{"formula": "S vacancy near the interface of amorphous SiO2 on one-layer MoS2", "case": "1.5 Å into the monolayer MoS2 from interface 1", "xc": "HSE06+D3(BJ)", "remark": "one site in one model; one charge is only metastable; a nearby site is lower; a lower state of another sort isn't counted; includes a wider rearrangement of the stack; a broken-symmetry spin state; this method missed its lab check", "E(-1/-2) − E_v, 1L-MoS2 [eV]": 2.13}
{"formula": "TaN (tantalum nitride)", "sg": "Fm-3m, no. 225", "case": "randomly distributed substitutional H on N sites, 2.9 per 100 lattice sites, or 6% of the N sites", "xc": "PBEsol", "remark": "the perfect host distorts too", "volumetric mass density [g/cm³]": 15.4, "volume change relative to the perfect crystal with the same number of lattice sites (uncertainty at least 0.5 percentage points) [%]": -0.4}
{"formula": "planar-constrained hexagonal h-Al0.67Sc0.33N with 16.7% of the cations replaced by Gd", "case": "stress-free, one quasi-random Al24Sc16Gd8N48 cell", "xc": "r2SCAN+rVV10", "remark": "not checked against measurements", "total energy relative to the wurtzite structure [meV per formula unit]": 111.8}
{"formula": "gas-phase dissociative electron attachment e⁻ + ZnEtCl → ZnEt + Cl⁻", "xc": "r2SCAN-D4//ωB97X-D3(BJ)", "remark": "not checked against measurements", "0 K thermochemical limit for the reaction [eV]": 1.04}
{"formula": "the gas-phase reaction SiH3(NHtBu) → SiH3(NH2) + Me2C=CH2", "xc": "transition-state theory on PBE0-D3(BJ)", "remark": "not checked against measurements", "base-10 logarithm of the high-pressure limiting rate constant (in s⁻¹) at 200 °C": -17.6, "base-10 logarithm of the high-pressure limiting rate constant (in s⁻¹) at 300 °C": -12.0, "base-10 logarithm of the high-pressure limiting rate constant (in s⁻¹) at 400 °C": -8.2}
{"formula": "elementary step cyclo[CH2CH2CH2CH2CH2]* → cyclo[CH2CH2CH2CH2CH]* + H* on the Co(0001) surface", "xc": "rev-vdW-DF2", "remark": "not checked against measurements", "reaction energy at infinite separation of the adsorbed species [eV]": 0.00}
{"formula": "the reaction OSiO* → SiO* + O* on Al/Ir-terminated IrAl(110)", "xc": "rev-vdW-DF2", "remark": "not checked against measurements; a pose that displaces a surface atom is lower", "reaction energy at infinite separation of the adsorbed species [eV]": 0.85}
{"formula": "alpha-LuAlB4", "case": "r2SCAN structure, axes c < a < b", "xc": "r2SCAN", "⟨v_F⟩ [×10⁵ m/s]": 7.94}
{"formula": "Y-substituted polar orthorhombic ZrO2 with Y on 6.25% of cation sites and 1.56% of the O sites vacant to compensate it", "case": "(001) film at 0% biaxial strain, one quasi-random Zr30Y2O63 cell, uniform polarization reversal through the tetragonal structure", "xc": "PBEsol", "remark": "the same calculation in r2SCAN+rVV10 missed its lab check; real films switch at far lower fields", "intrinsic coercive field from the maximum slope of the switching path, forward [MV/cm]": 7.6, "E_c (intrinsic, max. path slope, backward) [MV/cm]": 5.5}
{"formula": "clean RuAl(110) surface", "case": "surface Ru atom (bonded to 6 Al and 4 Ru, and to O of the adsorbate; 0.1 Å above the adsorbate-free surface's top heavy atom; one of 2 alike) beside reacted N2O (split into N2 (on Ru) and O (on Al and Ru)), coverage 1.00 per nm²", "xc": "RPBE ΔSCF on r2SCAN+rVV10 geometries", "remark": "its lab check passed, but had no case like this; other products may be lower", "ΔBE(Ru 3d5/2) vs. the substrate peak [eV]": 0.36}
{"formula": "InGaZnO4 (IGZO)", "sg": "P2/m, no. 10", "case": "point defect Se_O, with its cations ordered, on the O site with 1 Ga + 3 In neighbours at a mean 2.15 Å, net spin 0 μB at charge +6 and 1 μB at charge +5, in a metastable form at charge +6", "xc": "r2SCAN", "remark": "it has rearranged away from the named sites; the same atoms are lower as another defect; one charge is never the lowest (negative U); an unsure charge correction; one vibration describes it poorly; one charge would lose its carrier to a band; such values missed their lab check", "effective harmonic phonon energy of the q = +6 potential energy curve in the +6/+5 configuration coordinate diagram [meV]": 41, "effective harmonic phonon energy of the q = +5 potential energy curve in the +6/+5 configuration coordinate diagram [meV]": 24}
{"formula": "GaP (gallium phosphide)", "sg": "F-43m, no. 216", "case": "Shockley partial of 30° character, Burgers vector 1/6⟨112⟩, line along ⟨110⟩, glide plane (111), core structure: glide set, with its core atoms paired along the line, dipole array with cores 19 Å apart", "xc": "r2SCAN", "remark": "not checked against measurements", "shortest Ga-P bond length at the P core [Å]": 2.31, "longest Ga–P bond length in the P dislocation core [Å]": 2.46, "homonuclear P-P bond length, P core [Å]": 2.26}
{"formula": "VSi2", "sg": "P6222", "case": "randomly placed Si vacancies, 5.8 per 100 lattice sites, or 9% of the Si sites", "xc": "PBEsol", "N(E_F) [states/(eV atom)]": 0.52}
{"formula": "pristine TiN(100) against an amorphous SiO2 surface carrying 4.1 OH groups per nm²", "case": "initial uptake of tricarbonyl(cycloheptatriene)molybdenum after the inhibitor acetic acid (100 Pa; a layer with a one-molecule gap in each cell wherever it stays), precursor at 10 Pa", "xc": "transition-state theory on rev-vdW-DF2//r2SCAN+rVV10 (no better than guessing on published processes)", "remark": "this method missed its lab check on sticking probabilities; first steps on ideal surfaces, not a film's selectivity; one patch of a glass that a learned potential made; the limits are for a further step that takes 1 s or no time; the slab has a lower form; this approach missed its lab check on selectivity; uptake on SiO2 may be too high; uptake on TiN(100) is rough", "lower bound on log₁₀(r_TiN(100)/r_SiO2) at 150 °C": -8.7, "upper bound on log10(r_TiN(100)/r_SiO2) at 150 °C": 6.7}
{"formula": "reaction SnH3(NH2)(g) → SnH3(g) + NH2(g)", "xc": "B2GP-PLYP-D3(BJ)//ωB97X-D3(BJ)", "remark": "not checked against measurements", "ΔE_diss(0 K) [eV]": 3.11}
{"formula": "bare W(110)", "case": "reaction [C3H9O3Si]* + HfCl4 → Cl* + [C3H9O3Si]HfCl3* at a full inhibitor layer of trimethoxy(phenyl)silane (bound by SiPh(OMe)3 → SiC9H13O3* + ½ H2; 1.3 per nm²), 1.48 nm² cell", "xc": "r2SCAN+rVV10", "remark": "not checked against measurements; a lower path may exist; the top may be a constrained point on the way into the layer", "ΔE‡ relative to the separated reactants [eV]": -0.89}
{"formula": "reaction [Cr(NH3)(H2O)5]³⁺ + NH3 ⇌ [Cr(NH3)2(H2O)4]³⁺ + H2O in aqueous solution", "xc": "r2SCAN-D4/SMD//B3LYP-D4 with 12 explicit outer waters", "remark": "the same calculation in ωB97M-V/SMD missed its lab check; the method's mean absolute error on like measurements is 1.9 log units", "log10 of the association constant at 25 °C": 3.9}
{"formula": "Mn-doped orthorhombic Pbcn HfO2 with 6.25% of cation sites doped and charge-compensating O vacancies on 3.12% of O sites", "case": "stress-free, one quasi-random Hf30Mn2O62 cell", "xc": "PBEsol", "remark": "not checked against measurements", "theoretical energy gap (counting any defect levels) [eV]": 1.30}
{"formula": "wurtzite AlN with Ca on 8.33% of the cation sites and Ti on 8.33% of the cation sites", "case": "(0001) film at +2% biaxial strain, one quasi-random Al40Ca4Ti4N48 cell, single domain", "xc": "r2SCAN+rVV10", "remark": "not checked against measurements", "stiffness coefficient C11 [GPa]": 312, "stiffness coefficient C12 [GPa]": 119, "stiffness coefficient C13 [GPa]": 114, "stiffness coefficient C33 [GPa]": 248, "stiffness coefficient C44 [GPa]": 112}
{"formula": "Si(NH2)(OH)2-N(SiH3)2 + H2O reaction in aqueous solution (Si–N cleavage, silicon nitride cluster model)", "case": "3 further explicit waters, in pure water, associative path", "xc": "ωB97M-V/SMD//B3LYP-D4", "remark": "this method missed its lab check; in ωB97M-V/SMD it lies below a neighboring minimum, so is no barrier from that side", "ΔG of TS2 vs. separated reactants (H transfer, 25 °C) [kJ/mol]": 58.9, "ΔG(TS3, Si–N cleavage + H transfer) vs. separated reactants at 25 °C [kJ/mol]": 55.6}
{"formula": "Lu5Ir2", "sg": "C2/c, no. 15", "case": "r2SCAN structure, axes b < c < a", "xc": "LAK + Boltzmann transport with a constant mean free path", "remark": "the same calculation in r2SCAN missed its lab check", "single-band carrier concentration at 295 K from the absolute value of the mean R_H [×10²² cm⁻³]": 0.928, "Hall-effect mobility at 295 K per nm of carrier mean free path [cm²/Vs]": 2.06}
{"formula": "isolated neutral Sr–Nb atom pair", "case": "lowest electronic state found, head-on collision, by centre-of-mass energy", "xc": "scalar-relativistic Hartree-Fock", "remark": "not checked against measurements", "apsis of the collision at 1 eV [Å]": 2.477, "apsis of the collision at 3 eV [Å]": 2.166, "apsis of the collision at 10 eV [Å]": 1.803, "apsis of the collision at 30 eV [Å]": 1.496, "apsis of the collision at 100 eV [Å]": 1.181, "apsis of the collision at 300 eV [Å]": 0.914}
{"formula": "gaseous MoBr2(CO)⁺", "case": "quartet, cation of: dibromo(carbonyl)molybdenum", "xc": "B2GP-PLYP-D3(BJ)//ωB97X-D3(BJ)", "remark": "the doublet is spin-contaminated, so the true gap may differ much", "change in electronic energy from quartet to doublet [eV]": 0.30}
{"formula": "6-atom aluminum cluster on the (111) surface of iridium", "case": "lowest form found, unreacted with the surface", "xc": "RPBE", "remark": "the same calculation in r2SCAN+rVV10 missed its lab check", "−E_form per atom of the adsorbed cluster, relative to isolated adatoms (positive = stable) [eV]": 0.23, "E_form per atom (vs. bulk metal) [eV]": -1.01, "cohesive energy per atom of the adsorbed cluster, including its bonding to the surface, vs. free atoms (positive = bound) [eV]": 4.17, "splitting energy into 4-atom + 2-atom adsorbed clusters [eV]": 0.66, "splitting energy into 3-atom + 3-atom adsorbed clusters [eV]": 0.35}
{"formula": "amorphous ternary oxide containing indium and gallium in a mole ratio of 1 to 1", "case": "Ga atom (neighbours O at 1.86, 1.88, 1.90, 1.98 and 1.98 Å; nearest metal Ga at 2.88 Å; 3.92 Å from the defect) at an O vacancy (charge +2; the missing O was bonded to 2 In and 1 Ga; nearest metals In at 2.1 Å, In at 2.7 Å, Ga at 3.0 Å, Ga at 3.1 Å and Ga at 3.2 Å)", "xc": "HSE06 ΔSCF on r2SCAN geometries", "remark": "not checked against measurements; a learned potential made the glass; includes a lasting rearrangement of the glass; without the cell's charged background, about 0.2 eV higher per unit of positive charge", "Ga 2p core-level binding energy shift relative to the Ga average in the defect-free film [eV]": -0.40}
{"formula": "H_O (one H on an O site) in amorphous In-Ga-Zn oxide with In:Ga:Zn = 5:1:6", "case": "mean over sites, Fermi level at the conduction band minimum, against ½O2 and ½H2", "xc": "DD-PBE0", "remark": "a learned potential made the glass; not checked against measurements; some of its traps are shallow in r2SCAN, and may ionise in a larger cell", "energy of formation for charge state -1 [eV]": 4.35}
{"formula": "ZrReSi", "sg": "P-62m, no. 189", "case": "r2SCAN structure", "xc": "PBEsol + Boltzmann transport with a constant mean free path", "remark": "the same calculation in r2SCAN missed its lab check; so anisotropic that a polycrystal's value can lie far from the mean", "single-band carrier concentration at 295 K from the absolute value of the mean R_H [×10²² cm⁻³]": 0.389, "Hall-effect mobility at 295 K per nm of carrier mean free path [cm²/Vs]": 4.37}
{"formula": "B2H6 adsorbed on a freestanding graphene sheet", "case": "coverage 0.77 per nm², intact", "xc": "RPBE-D3//r2SCAN+rVV10", "remark": "not checked against measurements", "adsorption energy, negative when adsorption is favourable [eV]": -0.25}
{"formula": "Ru(0001) with adsorbed NHNH", "xc": "rev-vdW-DF2", "remark": "this method missed its lab check", "surface binding energy of the adsorbate, E_b (negative if bound) [eV]": -2.61, "formation energy ΔE_f with respect to gaseous NH3 and H2 [eV]": 0.63}
{"formula": "amorphous SiO2 with 4.1 OH/nm²", "case": "reaction O-H* + HfCp(NMe2)3 → O-Hf(C5H5)(NMe2)2* + HNMe2 (HfCp(NMe2)3 = (cyclopentadienyl)tris(dimethylamido)hafnium) at a full inhibitor layer of bis(dimethylamino)dimethylsilane (bound by SiMe2(NMe2)2 + H* → SiC4H12N* + C2H7N; 2.1 per nm²), 1.45 nm² cell, gas at 10 Pa", "xc": "transition-state theory on ωB97M-V//r2SCAN+rVV10", "remark": "not checked against measurements; an unconfirmed saddle; includes a rearrangement of the surface; one patch of a glass that a learned potential made; the slab has a lower form; with estimated vibrations", "lg(r_net / s⁻¹) per site, competing pathways excluded, T = 150 °C": -1.6, "lg(r_net / s⁻¹) per site, competing pathways excluded, T = 250 °C": -2.4, "lg(r_net / s⁻¹) per site, competing pathways excluded, T = 350 °C": -2.8}
{"formula": "molybdenum incorporated at one Si lattice site 4.4 Å beneath the Si-terminated (111) surface of TiSi2 (C54)", "case": "axes a < b < c", "xc": "BEEF-vdW on rescaled rev-vdW-DF2 geometries", "remark": "the same calculation in rev-vdW-DF2 missed its lab check on pure metals; the clean surface is partly reconstructed", "ΔE_sub (Mo from Mo(s), Si to Si(s)) [eV]": 1.63}
{"formula": "nonpolar orthorhombic Pbcn polymorph of Hf0.5Zr0.5O2 in which Nb occupies 12.5% of the metal positions and N occupies 6.25% of the anion positions", "case": "stress-free, one quasi-random Hf14Zr14Nb4O60N4 cell", "xc": "PBEsol", "remark": "not checked against measurements", "energy above the polar orthorhombic phase (Pca2_1) [meV per formula unit]": 76.9}